Simulation summary

* Cr6CN2 [#162], dilute Cu dopant: r²SCAN (remark: it replaces Cr) solution energy referenced to the solute chemical potential at saturation 1.14 eV, ΔV 0.8 Å³ per solute atom
* Al8C3N4 [#166], dilute substitutional O impurity at the N site: r²SCAN solution energy referenced to the solute chemical potential at saturation 0.06 eV, ΔV 0.0 Å³ per solute atom
* SrCuSn2 [#63], dilute Bi dopant: r²SCAN (remark: it replaces Sn) solution energy referenced to the solute chemical potential at saturation 0.36 eV, ΔV 6.6 Å³ per solute atom
* anti-CdI2-type tantalum hemicarbide, dilute Fe dopant: r²SCAN (remark: it replaces Ta) solution energy referenced to the solute chemical potential at saturation 1.79 eV, ΔV -3.7 Å³ per solute atom, solute magnetic moment 2.9 Bohr magnetons
* Cu7Ag [Fm-3m], dilute Sn solute: r²SCAN (remark: it replaces Ag) solution energy referenced to the solute chemical potential at saturation 0.06 eV, ΔV 4.1 Å³ per solute atom
* kotulskite (PdTe) [P63/mmc], dilute Nb solute: r²SCAN (remark: it replaces Pd) solution energy referenced to the solute chemical potential at saturation 1.41 eV, ΔV 6.9 Å³ per solute atom, solute magnetic moment 1.0 Bohr magnetons
* CrNb4S8 [#194], dilute Al dopant: r²SCAN (remark: it replaces Cr) solution energy referenced to the solute chemical potential at saturation 0.01 eV, ΔV 0.7 Å³ per solute atom
* η-Mn3N2 [I4/mmm], dilute Ge solute: r²SCAN (remark: it replaces Mn) solution energy referenced to the solute chemical potential at saturation 2.14 eV, ΔV 3.2 Å³ per solute atom
* NiSi (nickel monosilicide) [#59], dilute Sb dopant: r²SCAN (remark: it replaces Si) solution energy referenced to the solute chemical potential at saturation 2.21 eV, ΔV 11.1 Å³ per solute atom
* D019 Mn3Sn, dilute Au dopant: r²SCAN (remark: it replaces Sn) solution energy referenced to the solute chemical potential at saturation 0.47 eV, ΔV -2.3 Å³ per solute atom
* ordered NiGe0.125Si0.875 [#2], dilute P dopant: r²SCAN (remark: it replaces Ge) solution energy referenced to the solute chemical potential at saturation 0.01 eV, ΔV -2.8 Å³ per solute atom
* Hf5Al3N [#193], dilute Cu dopant: r²SCAN (remark: it replaces Al) solution energy referenced to the solute chemical potential at saturation 0.70 eV, ΔV -3.9 Å³ per solute atom